Computed values

Formula	Symmetry	Functional	Remark	Result
Na2ZrGeO5	P21/c	r²SCAN+SOC	-	r²SCAN bandgap including SOC 4.20 eV
AuMoV2	P4/nmm	r²SCAN	-	number of 3d electrons per vanadium atom in filled states 3.9; centre of gravity of the occupied V 3d states with respect to the Fermi energy -1.66 eV; number of 4d electrons per molybdenum atom in filled states 5.4; centre of gravity of the occupied Mo 4d states with respect to the Fermi energy -2.29 eV; number of 5d electrons per gold atom in filled states 9.6; centre of gravity of the occupied Au 5d states with respect to the Fermi energy -5.07 eV
GePdSr2	Amm2	r²SCAN	-	CIE L* 73; colour parameter a* 5; CIELAB b* (+ yellow, − blue) 4; chroma C* 7
BrIOU	Pc	r²SCAN+rVV10	-	effective electron mass in the b direction 3.6 m_e; m_e* along c 3.6 m_e
As2GeRh3Sc3	P-62m	r²SCAN	metallic, and in good metals electrons carry most of the heat	bulk-to-shear modulus ratio 2.41; longitudinal sound velocity 5.70 km s⁻¹; transverse sound velocity 2.94 km s⁻¹; Debye velocity 3.30 km s⁻¹; Debye temperature T_D 387 K; minimal lattice thermal conductivity (k_min) 1.0 W/m-K
YTe	P63/mmc	r²SCAN+rVV10	-	E_form -1.5 eV per atom
AuYZn11	C2/m	r²SCAN	-	reflectivity (450 nm) 65 %; reflectivity (550 nm) 62 %; reflectivity (633 nm) 64 %; reflectivity (650 nm) 65 %
Ca3Cd4ZnO8	C2/m	r²SCAN+SOC	-	spin splitting of the valence band 0.00 meV; coefficient α of the SOC-induced valence-band spin splitting 0.00 eV Å; conduction-band spin splitting 0.00 meV; conduction band spin splitting parameter α_c 0.00 eV Å
BaNb3O7N	Cm	r²SCAN	-	energy separation between the two highest valence bands 0.39 eV
AgMgSc3	Cmcm	r²SCAN	-	average Bader volume of Sc 16.6 Å3; average Bader volume of Mg 18.7 Å3; average Bader volume of Ag 39.0 Å3
stillwellite-(Ce) (BCeO5Si)	-	HSE06	-	maximum magnitude of the atomic-sphere moment μ(Ce) 0.95 μ_B
Zr6MoTe2	P-62m	r²SCAN	-	computed band gap 0.0 eV
Rb4SiTe4	P42/nmc	r²SCAN+rVV10	-	principal component of the electric field gradient at the rubidium site -2.27 ×10²¹ V/m²; asymmetry parameter of the electric field gradient at Rb 0.93; Rb quadrupolar coupling constant C_Q (absolute value) 7.31 MHz; highest nuclear quadrupole resonance frequency of rubidium 4.15 MHz; principal component of the electric field gradient at the silicon site 0.35 ×10²¹ V/m²; asymmetry parameter of the electric field gradient at Si 0.00
Al4LaRh	Cmcm	r²SCAN	-	real part of the dielectric constant at a wavelength of 633 nm -4.3; imaginary part of the dielectric function at 633 nm 20
MgPt7Si2	I4/mmm	r²SCAN	-	number of 5d electrons per platinum atom in filled states 9.1; centre of gravity of the occupied Pt 5d states with respect to the Fermi energy -3.60 eV; number of 3p electrons per silicon atom in filled states 2.8; centre of gravity of the occupied Si 3p states with respect to the Fermi energy -5.44 eV
Ca2Ge4MgPt3	P-4m2	r²SCAN	-	plasma energy ħω_p 5.05 eV; root mean square (RMS) electron velocity on the Fermi surface 6.46 ×10⁵ m/s; product of resistivity and mean free path 13.1 ×10⁻¹⁶ Ω m²; smallest intraband plasma frequency 4.33 eV; largest principal plasma frequency 5.37 eV; resistivity × MFP along the best axis 11.6 ×10⁻¹⁶ Ω m²